First-principles data

Q: What does RPBE give for Sn at the coincidence interface of Cu(111) with Ti-terminated TiN(111) (one solute atom per 0.66 nm², matched at 4:3 surface cells, rotated by 30°, TiN strained by -2.4% and -2.4%) (remark: the same calculation in r2SCAN missed its lab check; an idealized interface, with no sites tried inside the TiN; the conductor would break within itself first)?
A: The Rice-Wang change in work of separation per solute atom, solute on the TiN fracture surface (negative if embrittling) is -0.94 eV.

Task: estimate the RPBE result for interfacial F in the Ir(111)/Ta-TaN(0001) coincidence interface (Ta-terminated TaN, WC structure type) (1 solute per 1.02 nm², 16:13 surface unit cell match, twist angle 13.9°, TaN strain 2.7% and 2.7%) (remark: the same calculation in r2SCAN missed its lab check; an idealized interface, with no sites tried inside the TaN; the conductor would break within itself first).
Answer: ΔW_sep per solute atom (Rice-Wang), solute on the Ir fracture surface, negative for embrittlement -0.51 eV